Calculated properties

1. AlEuTeO₆ in P312, no. 149: HSE06 theoretical least direct gap 3.36 eV
2. Cr₃CsS₃ in P6₃/m, no. 176: r²SCAN mean spins with what they induce (Cr) 3.44 μB
3. CsRbHg2F8 in I-4: r²SCAN mean Bader charge (Cs) 0.94 e, mean Bader charge (Rb) 0.92 e, mean Bader charge (Hg) 1.59 e, mean Bader charge (F) -0.63 e
4. Al₄ZnMg in Pmmm, no. 47: r²SCAN quadrupole coupling size (Zn) 5.33 MHz, highest NQR line (Zn) 1.45 MHz